Calculated properties

Within DFT (r2SCAN), holmium rhenium oxide (Ho₂ReO₅) (I4/m) is found to have a m* of holes parallel to the (001) plane of 11 m₀ and a hole mass parallel to the c-axis of 1.4 m₀.
Within r2SCAN+rVV10, CsHgPo (Immm) is found to have a reflectivity for light of wavelength 450 nm of 33 %, a reflectivity for light of wavelength 550 nm of 27 %, a reflectivity for light of wavelength 633 nm of 29 % and a reflectivity for light of wavelength 650 nm of 29 %.
Within DFT (r2SCAN), lanthanum gallium silicide (La₃Ga₃Si) (Imm2) is found to have a 5d-projected electron count per La site in the occupied bands of 2.1, a band center ε_5d − E_F of occupied La states of -1.57 eV, a 4f-projected electron count per La site in the occupied bands of 0.1, a band center ε_4f − E_F of occupied La states of -1.29 eV, a 4s-projected electron count per Ga site in the occupied bands of 1.1 and a band center ε_4s − E_F of occupied Ga states of -6.22 eV.
titanium tungsten oxide (Ti₃W₂O₁₂) (Pbcn) was studied in DFT (r2SCAN), where its energy above the ground-state hull equals 106 meV per atom, its cohesive energy (E_coh) equals 6.51 eV per atom, its density equals 4.18 g/cm³ and its formation energy E_f calculated with spin–orbit coupling (SOC) equals -2.737 eV per atom.